Calculated properties

- ordered In0.75Ga0.25Se0.75S0.25 (No. 156): rVV10 (remark: doubtful: the gap is so narrow that the bands may be crossed or inverted) theoretical band gap 0.10 eV
- Ti3VO8 (P-4m2), +1.6% uniaxial strain along [001]: LDA+U theoretical band gap 0.00 eV
- ZrMoSe2Te2 (No. 8), +2% axial strain in the [001] direction: PBE+D3(BJ) theoretical band gap 0.00 eV
- RbBiF4 (No. 166): HSE06@PBE theoretical band gap 6.14 eV
- zirconium(IV) silicate (ZrSiO4) (No. 166): HSE06@PBE theoretical band gap 5.50 eV; vs experiment: ZrSiO4 (amorphous): band gap 6.0 eV
- YGe2SbTe5 (P3m1): optB88-vdW theoretical band gap 0.49 eV
- TiPd austenite: SCAN theoretical band gap 0.00 eV
- HfSSe (P2/m): HSE06@PBE theoretical band gap 1.20 eV